First-principles data

r2SCAN gives Ca2Cu [I4/mmm] a formation energy of -0.01 eV per atom.

PBEsol gives ScRu2GeP [I4mm] (remark: without LO-TO splitting) a highest zone-center phonon of 440 cm⁻¹.